[HISS] near-interfacial H_i defect in a heterostructure of a-Al2O3 on bixbyite In2O3(001), 2.6 Å into the bixbyite In2O3 from interface 2, bonded to 1 O at charge +1, bonded to 1 Al + 1 In at charge -1 (remark: one site in one model; one charge is only metastable; the same calculation in HSE06 missed its lab check): transition level above valence band of bixbyite In2O3 (+1/0) = 6.07 eV